compound & space group & system & functional & remark & net spin on all the Au atoms [electrons] & net spin on all the Hf atoms [electrons] & net spin on all the O atoms [electrons] \\
\hline
monoclinic hafnium dioxide & P21/c & Au(i), charge +2, spin 1/2, about Ci symmetry & r2SCAN on HSE06 geometries & this charge is never the stable one & 0.43 & -0.01 & 0.58 \\